First-principles data

Task: estimate the RPBE//r2SCAN+rVV10 result for the etch step (*Ge)(*GeH)GeF2 + HF(g) + HF(g) → (*Ge)GeF3 + *GeH2 + HF(g) (HF breaking the Ge-Ge chain bond, with a second HF as the proton's relay; once the site has reacted with 1 HF) on Ge(110) with a monolayer of H (one on each outermost Ge atom) (1.36 nm² surface cell) (remark: r2SCAN+rVV10 missed its lab check on barriers).
Answer: energy barrier from the adsorbed reactants to the transition state 2.07 eV, transition-state energy relative to the separated reactants 1.66 eV and E(TS) − E(adsorbed products) 1.01 eV